Calculated properties

1. monoclinic sodium cerium yttrium sulfide Na₃Ce₂YS₆ (C2/m): DFT-r2SCAN hole mass along the a-axis 31 m0, effective hole mass parallel to b 31 m0
2. tetragonal strontium gallium oxide Sr₃Ga₂O₆ (I4/mmm): DFT-r2SCAN m* of holes parallel to the (001) plane 0.83 m0
3. NiCrO(PO4) (C2/c): r2SCAN+U mh* at 10° from [101] 1.2 m0, effective hole mass parallel to b 4.3 m0, mh* at 6° from [101̄] 9.1 m0
4. triclinic Cs₂U₃O₁₄Te₂ (P1̄): DFT-r2SCAN mh* at 21° from [11̄0] 4.7 m0, mh* at 16° from [110] 8.1 m0, hole mass 13° off the ab-plane normal 11 m0
5. Rb2Mg(SeO3)2 (R-3m): DFT-r2SCAN m* of holes parallel to the (001) plane 6.9 m0, effective mass of holes in the c direction 4.4 m0
6. monoclinic chromium iridium bromide CrIrBr₆ (C2): r2SCAN+U+rVV10 mh* (7° from c) 1.8 m0, effective hole mass parallel to b 2.7 m0, hole effective mass mh* at 7° from the (100) normal 3.0 m0
7. orthorhombic lithium silver uranium telluride LiAgUTe₃ (Cmcm): r2SCAN+rVV10 effective mass of holes in the c direction 0.93 m0, hole mass along the a-axis 6.8 m0, effective hole mass parallel to b 20 m0
8. monoclinic Al₄Mn₁₃Sb₂Si₂O₂₈ (C2/m): r2SCAN+U hole effective mass mh* at 10° from the (100) normal 19 m0, mh* (10° from c) 24 m0
9. trigonal rubidium iridium lead hydride RbIrPbH₆ (P3m1): DFT-r2SCAN m* of holes parallel to the (001) plane 4.6 m0, effective mass of holes in the c direction 1.7 m0
10. UOI (C2/m): r2SCAN+rVV10 effective hole mass parallel to b 3.6 m0
11. orthorhombic lanthanum niobium oxide LaNbO₄ (Cmc2₁): DFT-r2SCAN hole mass along the a-axis 1.4 m0, effective mass of holes in the c direction 9.4 m0, effective hole mass parallel to b 21 m0
12. triclinic francium cobalt fluoride FrCoF₆ (P1̄): r2SCAN+U mh* at 12° from [111] 2.9 m0, mh* at 15° from [011̄] 7.0 m0, mh* at 18° from [11̄0] 19 m0
13. Na3NdAc2Te6 (C2/m): r2SCAN+rVV10 mh* at 20° from [101̄] 0.47 m0, effective hole mass parallel to b 1.9 m0, mh* at 21° from [101] 1.9 m0
14. rhombohedral potassium lithium bismuth oxide KLi₆BiO₆ (R3̄m): DFT-r2SCAN m* of holes parallel to the (001) plane 1.8 m0, effective mass of holes in the c direction 1.4 m0
15. Cs3ScAs2 (Ibam): r2SCAN+rVV10 effective mass of holes in the c direction 0.48 m0, hole mass along the a-axis 0.50 m0, effective hole mass parallel to b 6.1 m0
16. trigonal W₃Te₂Se₄ (P3m1): r2SCAN+rVV10 m* of holes parallel to the (001) plane 0.59 m0
17. kusachiite (CuBi₂O₄): DFT-r2SCAN m* of holes parallel to the (001) plane 3.4 m0, effective mass of holes in the c direction 3.9 m0
18. MgCrCl4 (C2/c): r2SCAN+U+rVV10 effective hole mass parallel to b 5.0 m0, effective mass of holes in the c direction 6.5 m0
19. C8H8F4I2N2 (P21/c): r2SCAN+rVV10 mh* (3° from c) 4.0 m0, effective hole mass parallel to b 8.5 m0, hole effective mass mh* at 3° from the (100) normal 49 m0
20. orthorhombic barium phosphide Ba₅P₄ (Pnma): r2SCAN+rVV10 effective mass of holes in the c direction 0.55 m0, hole mass along the a-axis 0.97 m0, effective hole mass parallel to b 7.0 m0
21. LiCrP2O7 (C2): r2SCAN+U mh* at 22° from [101] 6.6 m0, effective hole mass parallel to b 9.7 m0
22. LiSrYSe3 (C2/m): r2SCAN+rVV10 mh* at 9° from [101] 0.37 m0, mh* (23° from c) 1.6 m0, effective hole mass parallel to b 3.7 m0
23. triclinic KH₃As₄O₁₂ (P1): DFT-r2SCAN mh* (3° from a) 8.1 m0, effective hole mass at 10 degrees from the direction perpendicular to the a–c plane 40 m0
24. SrTmCuSe3 (Cmcm): DFT-r2SCAN hole mass along the a-axis 0.46 m0, effective mass of holes in the c direction 0.98 m0, effective hole mass parallel to b 1.8 m0